DFT results

At the PBEsol level, S substituting for Al at the coincidence interface of NiAl(110) with Ru(0001) (one solute atom per 0.93 nm², matched at 8:15 surface cells, rotated by 30°, Ru strained by -0.2% and -2.2%) (remark: the same calculation in r2SCAN missed its lab check; an idealized interface, with no sites tried inside the Ru; the conductor would break within itself first) shows a Rice-Wang change in work of separation per solute atom, solute on the NiAl fracture surface (negative if embrittling) of -0.74 eV. According to rev-vdW-DF2, the reaction CH3C(C)CC(CH)CH2* → CH2C(C)CC(CH)CH2* + H* on Ru(10-15) has a C–H distance in the transition state, breaking bond of 1.53 Å, a TS imaginary mode frequency with a frozen slab (absolute value) of 831 cm^-1, a net QTAIM charge on the adsorbate in the transition state of -1.29 e and a zero-point energy contribution to the forward activation barrier of -0.11 eV. At the HSE06 level, a stack of pseudomorphic GaP on Si(001) (interface #1) (remark: this method missed its lab check) shows a valence band offset (VBM of Si less that of GaP) of 0.76 eV. At the LAK on r2SCAN geometries level, an O atom (bonded to 2 In and 1 Ga; to 2 In, 1 Ga and 1 Zn without the defect; 3.49 Å from the defect) at interstitial H (charge -1; as a hydroxyl; nearest metals Ga at 2.3 Å, In at 2.4 Å, In at 2.6 Å, Zn at 2.7 Å and In at 2.7 Å) in amorphous In-Ga-Zn-O (In:Ga:Zn = 4:1:1) (remark: such values missed their lab check; a learned potential made the glass; metals trap two of the electrons, and in HSE06 such forms are almost never as stable as charge +1) shows an oxygen-17 quadrupolar coupling C_Q of 3.98 MHz. At the rev-vdW-DF2 level, cyclo[CH2CH2CH2CH2CH2CH2]* → cyclo[CH2CH2CH2CH2CH2CH]* + H* on Cu(111) (remark: not checked against measurements) shows a reaction energy with each species adsorbed separately of 0.96 eV. At the r2SCAN-D4//ωB97X-D3(BJ) level, gaseous Ga(O2CH)3 (name: tris(formato)gallium) (remark: not checked against measurements) shows a vertical ionization energy of 10.54 eV, an adiabatic ionisation energy to the rearranged cation of 10.08 eV, an adiabatic EA (anion rearranges during geometry optimization) of 1.04 eV and a vertical detachment energy of the isomerized anion of 3.46 eV. According to CCSD(T)//PBE0-D3(BJ), the gas-phase reaction InCl2(OEt) → InCl2(OH) + C2H4 (remark: not checked against measurements) has an enthalpy of activation at 298 K (one step) of 250.7 kJ/mol. According to r2SCAN+rVV10, Pca2_1 Hf0.5Zr0.5O2:Ge with 6.25% Ge on the cation sublattice and 3.12% uncompensated O vacancies on the O sublattice (zero stress, single Hf15Zr15Ge2O62 SQS, single domain, axis 1 ∥ long axis, axis 3 ∥ P (fluorite reference)) (remark: not checked against measurements) has an elastic tensor component C11 of 317 GPa, an elastic tensor component C22 of 334 GPa, an elastic tensor component C33 of 315 GPa, an elastic tensor component C23 of 91 GPa, an elastic tensor component C13 of 69 GPa and an elastic tensor component C12 of 104 GPa. According to scalar-relativistic LDA, an isolated neutral B–Tc atom pair (collision treated classically, repulsive wall only, lowest state found, as a function of relative translational energy) (remark: not checked against measurements) has a σ_m at 100 eV of 2.27 Å², a σ_m at 300 eV of 1.32 Å², a σ_m at 1000 eV of 0.607 Å² and a σ_m at 3000 eV of 0.262 Å². At the r2SCAN+rVV10 level, the 16-formula-unit anatase TiO2 cell containing 2 Er_Ti and 1 oxygen vacancy (V_O) (most stable configuration found, fully relaxed cell, P1 symmetry, ideal anatase axes with a ≤ b) (remark: not checked against measurements; the anatase cell is probably only metastable; functionals disagree on whether it's polar; the cell is polar, so this may be a frozen ferroelectric's response; includes local shifts around the defects) shows an ionic polarization P_ion (nominal charges) of 2.5 μC/cm2. According to ωB97M-V//ωB97X-D3(BJ), the gas-phase dissociation CClBrI2⁺ (rearranged) → CClBrI + I⁺ (remark: not checked against measurements) has a reaction energy for dissociation at 0 K of 2.70 eV. At the CCSD(T)//ωB97X-D3(BJ) level, gaseous InCl(OiPr) (name: chloro(isopropoxo)indium) (remark: not checked against measurements) shows a vertical ionization energy of 8.33 eV, a vertical electron affinity of 2.35 eV, an adiabatic electron affinity (EA_a) of 3.06 eV and a vertical photodetachment energy of the anion of 3.53 eV. At the rev-vdW-DF2 level, the reaction SiI4* → SiI3* + I* on Si-terminated IrSi(011) (axes b < a < c) (remark: it probably has a faster way to split; an earlier saddle may be higher; a reactant or product has no intact minimum) shows a Si–I distance in the transition state, breaking bond of 3.60 Å, a TS imaginary mode frequency with a frozen slab (absolute value) of 22 cm^-1 and a net QTAIM charge on the adsorbate in the transition state of -0.65 e. At the CCSD(T)//ωB97X-D3(BJ) level, the gas-phase dissociation WO(NMe2) → WO + NMe2 (remark: not checked against measurements; a ground state's spin is unsure) shows a bond dissociation energy at 0 K of 3.45 eV. At the detailed balance with unit sticking on RPBE//rev-vdW-DF2 level, Al(CH3)2F/RhAl(110) with mixed Al/Rh termination (remark: the same calculation in rev-vdW-DF2 missed its lab check on binding energies) shows a log₁₀ of the desorption rate coefficient in s⁻¹ at 200 °C of 11.3, a log₁₀ of the desorption rate coefficient in s⁻¹ at 300 °C of 12.5 and a log₁₀ of the desorption rate coefficient in s⁻¹ at 400 °C of 13.3. According to r²SCAN, one added water molecule (whole or as two hydroxyls) in amorphous Ga-Zn oxide (Ga:Zn = 1:2) (charge 0, as two hydroxyls, with O bonded to Ga at 1.90 Å, Zn at 2.02 Å, Zn at 2.43 Å, and O bonded to Zn at 1.96 Å, Zn at 1.97 Å) (remark: a learned potential made the glass) has a wavenumber of the highest harmonic normal mode of the defect in a frozen host of 3387 cm^-1 and an average Bader charge of those O atoms of -1.31 e. At the a mean-field microkinetic model on rev-vdW-DF2 (worse than guessing on published processes) level, Mo growth on Mo(110) by thermal ALD, half-cycle A: MoCl4, half-cycle B: Si2H6 (doses: 10 Pa for 2 s then 100 Pa for 10 s, with 5 s purges) (remark: this model missed its lab check; some by-products' volatility is assumed; self-limited growth, with solid Mo3Si favoured) shows a net growth per cycle of molybdenum at a deposition temperature of 300 °C of 6.1 atoms/nm². At the PBEsol level, Si_Pd-V_Pd pair in PdSi (Pnma, orthorhombic) (remark: the same calculation in r2SCAN missed its lab check on diffusion in compounds) shows an effective defect formation energy in the stoichiometric compound at 300 °C of 2.39 eV. According to HISS, aluminum incorporated on the silicon sublattice in beta-Si3N4 (net spin moment: 1 μB for charge 0, 0 μB for charge -1) (remark: such values missed their lab check) has a relaxation energy in charge state 0, from the equilibrium geometry of charge state -1 of 0.90 eV, a Huang–Rhys S of the final charge state 0 after a vertical transition at the geometry of charge state -1 of 12, a ħΩ (charge 0, 0/-1 configuration coordinate) of 65 meV, a relaxation energy in charge state -1, from the equilibrium geometry of charge state 0 of 1.07 eV, a Huang–Rhys S of the final charge state -1 after a vertical transition at the geometry of charge state 0 of 13 and a ħΩ (charge -1, 0/-1 configuration coordinate) of 75 meV. According to scalar-relativistic CCSD(T), an isolated neutral Ni–Ga atom pair (collision treated classically, repulsive wall only, lowest state found, as a function of relative translational energy) (remark: not checked against measurements) has a σ_m at 100 eV of 3.54 Å² and a σ_m at 300 eV of 2.24 Å². At the PBEsol at r2SCAN's lattice level, the complex formed by lithium incorporated on the gallium sublattice and calcium incorporated on the gallium sublattice in wurtzite GaN (P6_3mc, hexagonal) (Cs geometry, charge q = -2) (remark: the defect has a further local mode, which wasn't calculated; further local modes may be missing) shows a ⟨d(Li–N)⟩ over 4 N neighbors of the defect Li of 2.007 Å. According to scalar-relativistic Hartree-Fock, an isolated neutral Cd–Pt atom pair (lowest state found, referenced to the free atoms) (remark: not checked against measurements; lacks spin-orbit coupling, which matters here) has an energy relative to the separated atoms at R = 1.8 Å of 10.06 eV, an energy relative to the separated atoms at R = 2 Å of 3.938 eV, an energy relative to the separated atoms at R = 2.2 Å of 1.180 eV and an energy relative to the separated atoms at R = 2.4 Å of 0.036 eV. According to RPBE + transition-state theory with r2SCAN vibrations, NiAl3 (Pnma, orthorhombic) (0.2 at% Al above stoichiometry) (remark: the same calculation in r2SCAN missed its lab check on diffusion in compounds; leaves out a mechanism that could be faster; a lower path may exist) has a diffusion activation energy Q of Al in the c direction at 300 °C (net atomic transport, not tracer) of 2.04 eV, a base-10 logarithm of the net-transport diffusion coefficient of aluminum along [001], as distinct from its tracer value, in cm²/s at 100 °C of -27.6, a base-10 logarithm of the net-transport diffusion coefficient of aluminum along [001], as distinct from its tracer value, in cm²/s at 300 °C of -18.0 and a base-10 logarithm of the net-transport diffusion coefficient of aluminum along [001], as distinct from its tracer value, in cm²/s at 400 °C of -15.3. At the B2GP-PLYP-D3(BJ)//ωB97X-D3(BJ) level, the gas-phase dissociative ionization e⁻ + CF3CF2CHF2 → CHF2CF2 + CF3⁺ + 2 e⁻ (parent molecule: 1,1,1,2,2,3,3-heptafluoropropane) (remark: this method's mean absolute error is over its lab check's limit) shows a thermodynamic energy threshold E_thr at 0 K of 12.93 eV.